First-principles data

When the Zn(C<sub>2</sub>H<sub>5</sub>)<sub>2</sub>···N<sub>2</sub>H<sub>4</sub> precursor complex on the gas-phase protolysis pathway to Zn(NH<sub>2</sub>NH)(C<sub>2</sub>H<sub>5</sub>) + C<sub>2</sub>H<sub>6</sub> (singlet) is calculated with ωB97X-D3(BJ), the H-C distance (bond that the reaction forms) is 2.63 Å and the H-C Mayer bond order (bond that the reaction forms) is 0.02. When the reaction Zr* + 4 F* + SiBr4(g) → Zr vacancy + ZrF3Br(g) + SiFBr3(g) at a top Zr atom (originally bonded to already come out onto the surface, 6.4 Å from its site, and has 6 F) on fluorinated monoclinic ZrO2(-111), with 18.0 F per nm² (in a rebuilt form of the surface, 1.33 nm² cell) is calculated with r²SCAN+rVV10 (remark: this method missed its lab check on which materials etch; the surface has many rebuilt forms, and lower ones may exist; the surface is metastable, as it has a lower form), the overall reaction energy per atom removed is 2.16 eV. We ran r²SCAN+rVV10 on (3-aminopropyl)triethoxysilane adsorbed on bare RuO2(110) (coverage 0.85 per nm², reacted: split into SiC7H18NO2 (on O and Ru) and C2H5O (on Ru), 1 Si-O bond opened) (remark: this method missed its lab check; the slab's magnetism is unchecked; the slab's magnetism is probably much exaggerated; other products may be lower) and found that its reactive adsorption energy from the gas (negative if exothermic) is -4.18 eV. When Sr on C's site in 4H-SiC in P63mc (on the 2a site with 4 Si neighbours at a mean 1.89 Å) is calculated with G0W0@r²SCAN + r²SCAN relaxation energies (remark: a lower state may be missing; an unsure finite-size correction; the host's gap may be too narrow; a doubtful quasiparticle; not converged with the cell's size; not checked against measurements), the transition level above valence band (+3/+2) is 1.58 eV. When C on O's site next to N on O's site in alpha-Al2O3 in R-3c (charge +1, spin 1, about C1 symmetry, nucleus: Al with 5 O at 1.86 to 1.98 Å and 1 N at 1.96 Å, 2.76 Å from the atom with the most spin) is calculated with HSE (remark: the ground state is unsure; the isotropic part lacks core polarization), the isotropic ²⁷Al hyperfine coupling a is 37.4 MHz and the axial ²⁷Al hyperfine coupling b (A∥ = a + 2b) is 2.93 MHz. We ran r²SCAN-D4//ωB97X-D3(BJ) on the dissociation of CH<sub>2</sub>FI into CHFI and H in the gas phase (remark: not checked against measurements) and found that its bond dissociation energy at 0 K is 3.97 eV. We ran HSE06 on r²SCAN geometries on an O atom (bonded to 3 In and 1 Zn; 2.58 Å from the defect) at interstitial H (charge -1; as H on metal; nearest metals Ga at 1.8 Å, In at 1.8 Å, Zn at 2.5 Å, In at 2.8 Å and Ga at 2.8 Å) in a-In–Ga–Zn–O with cation ratio In:Ga:Zn = 4:2:3 (remark: such values missed their lab check; a learned potential made the glass; usually not the lowest form at this charge) and found that its quadrupole coupling C_Q of ¹⁷O is -2.28 MHz. When the gas-phase dissociative ionization e⁻ + W(OMe)3 → W(OMe)2 + OCH3⁺ (rearranged) + 2 e⁻ is calculated with r²SCAN-D4//ωB97X-D3(BJ) (remark: not checked against measurements; a ground state's spin is unsure), the thermochemical threshold energy at 0 K is 11.26 eV. We ran rev-vdW-DF2 on cyclo[C(CHCH<sub>3</sub>)CHCHCHCHCH]* on Mo(111) (remark: this method missed its lab check) and found that its formation energy (against CH4(g) and H2(g)) is 5.49 eV. We ran PBE0-D3(BJ)//ωB97X-D3(BJ) on the CF<sub>3</sub>⁻ + CF<sub>3</sub>CHOH fragmentation channel in DEA to gaseous (CF<sub>3</sub>)<sub>2</sub>CHOH (parent molecule: hexafluoroisopropanol) (remark: not checked against measurements) and found that its thermochemical threshold energy at 0 K is 2.07 eV. When the gas-phase F-loss channel [CH<sub>3</sub>F]⁺ → [CH<sub>3</sub>]⁺ + F is calculated with ωB97M-V//ωB97X-D3(BJ) (remark: not checked against measurements), the dissociation energy at 0 K is 2.18 eV. When ZrO<sub>2</sub>:Y (Pca2₁, 6.25% cation-site substitution, 1.56% of O sites vacant for charge balance) (clamped to the polar phase's (001) plane at -2% biaxial strain, in its own lowest orientation, one quasi-random Zr30Y2O63 cell) is calculated with r²SCAN (remark: not checked against measurements), the energy relative to the polar Pca21 film is -23.3 meV per formula unit. When the gas-phase reaction InCl3(NHMe2) → InCl3 + HNMe2 is calculated with ωB97M-V//PBE0-D3(BJ) (remark: this method missed its lab check), the bond dissociation enthalpy at 298 K is 145.6 kJ/mol, the Gibbs energy of reaction at 298 K and 1 bar is 98 kJ/mol, the Gibbs energy of reaction at 500 K and 1 bar is 64 kJ/mol and the Gibbs energy of reaction at 700 K and 1 bar is 30 kJ/mol. We ran r²SCAN+rVV10 on the reaction Ru(dmbd)(CO)3 → C9H9O3Ru* + H* (by C-H scission; Ru(dmbd)(CO)3 = tricarbonyl(2,3-dimethylbutadiene)ruthenium) at a full inhibitor layer of acetylacetone (enol) (bound by Hacac → C5H7O2* + ½ H2; 2.5 per nm²) on bare Ru(0001) (1.57 nm² cell) (remark: an unconfirmed saddle; its electronic state is in doubt) and found that its Bader charge of the reacting Ru atom at the transition state is 0.03 e, its Bader charge of the reacting C atom at the transition state is -0.05 e and its Bader charge of the reacting H atom at the transition state is -0.16 e. We ran r²SCAN on an O atom (bonded to 1 In, 1 Ga and 2 Zn at 1.96 to 2.21 Å) in a-InGaZnO<sub>4</sub> (cooling rate 3 K/ps) (defect-free, quenched sample 7) (remark: such values missed their lab check; a learned potential made the glass) and found that its quadrupole coupling C_Q of ¹⁷O is -2.29 MHz and its field-gradient asymmetry η is 0.71. We ran harmonic transition-state theory on RPBE//rev-vdW-DF2 on AlHI* → AlH* + I* on Al/Ni-terminated NiAl(110) and found that its log10 of the forward rate constant in s⁻¹ (200 °C) is 8.4, its log10 of the forward rate constant in s⁻¹ (300 °C) is 9.1, its log10 of the forward rate constant in s⁻¹ (400 °C) is 9.6 and its log10 of the backward rate constant in s⁻¹ (300 °C, per site at unit coverages) is 11.3. When the reaction CH3O* → HCHO* + H* on Si-terminated CoSi2(111) is calculated with RPBE//rev-vdW-DF2, the activation barrier from the adsorbed reactant is 1.26 eV. We ran LAK on r²SCAN geometries on an O atom (bonded to 1 In, 1 Ga and 2 Zn; 2.85 Å from the defect) at an O vacancy holding one H (charge -1; as H on metal; the missing O was bonded to 1 Ga and 2 Zn; nearest metals Ga at 1.8 Å, Zn at 2.0 Å, Zn at 2.6 Å, Zn at 3.2 Å and Zn at 3.7 Å) in a-In–Ga–Zn–O with cation ratio In:Ga:Zn = 1:1:2 (remark: such values missed their lab check; a learned potential made the glass; it may ionize in a larger cell; metals trap two of the electrons, and in HSE06 such forms are almost never as stable as charge +1; includes a lasting rearrangement of the glass) and found that its quadrupole coupling C_Q of ¹⁷O is -2.97 MHz. When HfO<sub>2</sub> with the monoclinic P21/c structure and dual cation substitution by La (6.25%) and Ta (6.25%) (clamped to the polar phase's (001) plane at +2% biaxial strain, in its own lowest orientation, one quasi-random Hf28La2Ta2O64 cell) is calculated with r²SCAN+rVV10, the effective coordination number of O is 3.3 and the mean bond length of O is 2.127 Å. When rutile TiO<sub>2</sub> with 1 Mg_Ti and 1 V_O per 8-f.u. cell (lowest arrangement found, (101) film clamped to the lattice of SnO2, space group P1, the ideal rutile cell's axes) is calculated with LDA (remark: not checked against measurements; for one orientation of the dopants; undoped rutile TiO2 comes out much too soft; includes local shifts around the defects), the mean polar displacement of Ti along a is 0.066 Å, the mean polar displacement of Ti along b is 0.012 Å and the mean polar displacement of Ti along c is 0.104 Å. When an O atom (bonded to 3 Zn; to 4 Zn without the defect; 3.34 Å from the defect) at an O vacancy holding one H (charge -1; as H on metal; the missing O was bonded to 1 Ga and 2 Zn; nearest metals Zn at 1.6 Å, Zn at 1.7 Å, Zn at 2.1 Å, Zn at 2.2 Å and Zn at 3.3 Å) in a-In–Ga–Zn–O with cation ratio In:Ga:Zn = 1:1:4 is calculated with r²SCAN (remark: not checked against measurements; a learned potential made the glass; it may ionize in a larger cell; metals trap two of the electrons, and in HSE06 such forms are almost never as stable as charge +1; includes a lasting rearrangement of the glass; without the cell's charged background, about 0.2 eV higher per unit of positive charge; with the core hole its sign may differ), the initial-state O 1s binding-energy shift (relative to its element's mean in the defect-free film) is -0.70 eV and the initial-state O 1s binding-energy shift (relative to the same atom without the defect) is -0.34 eV. We ran binary-encounter-Bethe (BEB) theory on Hartree-Fock orbitals with an ωB97M-V threshold on gaseous AsH(OH) (name: hydrido(hydroxo)arsenic) (remark: not checked against measurements) and found that its total electron-impact ionization cross section at 70 eV is 5.94 Å², its total electron-impact ionization cross section at 100 eV is 5.71 Å², its total electron-impact ionization cross section at 200 eV is 4.47 Å², its total electron-impact ionization cross section at 500 eV is 2.61 Å² and its total electron-impact ionization cross section at 1000 eV is 1.57 Å². We ran r²SCAN+rVV10 on the band of the O-H stretch of OH bonded to Hf and Si (one mode per cell) at the reacting site before the step Hf-O-H* + SiCl4 → Hf-O-SiCl3* + HCl (earlier: HfCl4 binds at O-H and loses Cl as HCl, then H2O replaces the grafted group's Cl with OH, releasing HCl (three times)) on (101) surface of α-cristobalite SiO<sub>2</sub> with 4.9 Q³ silanols/nm² (1.6 nm² cell) and found that its mean length of the stretching bonds is 0.969 Å and its Cartesian force constant between the bond's two atoms (along the bond) is 46.2 eV/Å². When the reaction Hf* + 4 F* + Hacac(g) → Hf vacancy + HfF3(acac)(g) + HF(g) at a top Hf atom (originally bonded to already come out onto the surface, 6.3 Å from its site, and has 6 F) on fluorinated m-HfO<sub>2</sub>(-111) with 18.3 F/nm² (in a rebuilt form of the surface, 1.31 nm² cell) is calculated with HSE06-D3(BJ)//r²SCAN+rVV10 (remark: r2SCAN+rVV10 missed its lab check on which materials etch; the surface has many rebuilt forms, and lower ones may exist; the surface is metastable, as it has a lower form), the overall reaction energy per atom removed is 2.35 eV. When oxygen interstitial defect in a-In-Ga-O, In/Ga = 1/5 (at a site where it rests at charge 0 as a peroxide ion, with O bonded to Ga at 1.97 Å, Ga at 2.01 Å, and O bonded to Ga at 1.95 Å, In at 2.23 Å, Fermi level at the conduction band minimum, against ½O2) is calculated with DD-PBE0 (remark: a learned potential made the glass; not checked against measurements, and a related check on crystals missed; one site in one model), the formation energy (charge 0) is 0.89 eV and the formation energy (charge -2) is -2.24 eV. We ran r²SCAN-D4/SMD//B3LYP-D4 with no outer waters on the aqueous conversion of [Co(NH2OH)(H2O)5]²⁺ (octahedral, quartet, ligand bound by 1 O on N, protonated at amine N) to [Co(NH2OH)(H2O)5]²⁺ (octahedral, quartet, ligand bound by 1 amine N, protonated at O on N) (ligand, in any protonation state: hydroxylamine) (remark: not checked against measurements) and found that its standard Gibbs energy change at 25 °C is 0.8 kJ/mol. We ran r²SCAN+rVV10 on rescaled rev-vdW-DF2 geometries on one Rh dopant at a first-layer Ir lattice site of the Ir(111) slab (remark: the same calculation in rev-vdW-DF2 missed its lab check on pure metals) and found that its substitution energy (Rh taken from solid Rh, Ir returned to solid Ir) is -0.11 eV and its segregation energy (from the like site 4.4 Å deep, negative if this site is favored) is -0.02 eV. We ran r²SCAN on an O atom (neighbours Ga at 1.82 Å (which has 4 O), Ga at 1.84 Å (3 O), Zn at 2.03 Å (4 O); 2.61 Å from the defect) at an O vacancy (charge +1; the missing O was bonded to 2 Ga and 1 Zn; nearest metals Zn at 1.5 Å, Ga at 1.8 Å, Ga at 3.0 Å, Ga at 3.1 Å and Ga at 3.3 Å) in gallium zinc oxide (amorphous, 1 Ga per 1 Zn) (remark: not checked against measurements; a learned potential made the glass; this form is never the stable one in HSE06) and found that its isotropic ¹⁷O hyperfine coupling is -49.0 MHz, its principal ¹⁷O hyperfine value (smallest in size) is -34.9 MHz, its principal ¹⁷O hyperfine value (middle in size) is -35.1 MHz and its principal ¹⁷O hyperfine value (largest in size) is -77.1 MHz. When the band of the Si-H stretch of SiH2 bonded to two Si (2 modes per cell) at the reacting site after the step Si2H6(g) → Si2H5* + H* (at two bonded surface atoms (bare Si and bare Si)) on otherwise H-terminated Si(110) (1.3 nm² cell) is calculated with rev-vdW-DF2 (remark: not checked against measurements; the product may have lower forms), the infrared intensity (per cell, field normal to the surface) is 7.7 km/mol. We ran RPBE on ordinary Al–O bond in the vicinity of the interface of amorphous HfO<sub>2</sub> on amorphous Al<sub>2</sub>O<sub>3</sub> (0.3 Å into the amorphous Al2O3 from interface 2, total charge 0, reaction: Al-O + H2O → Al-OH + H-O) (remark: one path at one site in one model; not checked against measurements) and found that its energy of the initial state relative to the neutral site alone and H2O in the gas is 0.96 eV, its energy of the transition state relative to the neutral site alone and H2O in the gas is 2.02 eV and its energy of the final state relative to the neutral site alone and H2O in the gas is 1.92 eV. When a layer of adsorbed CH<sub>3</sub>O on Si-terminated C49 TiSi<sub>2</sub>(021) (lattice parameters a < c < b) (1.36 nm² cell) is calculated with rev-vdW-DF2 (remark: not checked against measurements; the surface itself rearranges), the mean formation energy per adsorbate (8.8 per nm², against CH4(g), H2O(g) and H2(g)) is 0.07 eV and the mean formation energy per adsorbate (9.6 per nm², against CH4(g), H2O(g) and H2(g)) is 0.15 eV. We ran rev-vdW-DF2 on the reaction Sc(N(CH3)2)3* → Sc(CH3NCH2)(N(CH3)2)2* + H* on Al/Sc-terminated Al3Sc(111) and found that its C-H distance in the transition state (breaking bond) is 1.75 Å, its magnitude of the transition state's imaginary frequency (rigid slab) is 777 cm-1, its net Bader charge on the adsorbate in the transition state is -0.84 e and its zero-point correction to the forward barrier is -0.19 eV.